DFT results

[DFT (r2SCAN)] CdZn₂O₃ in Cc: energy above hull = 47 meV/atom, cohesive energy = 3.55 eV/atom, density = 6.15 g/cm³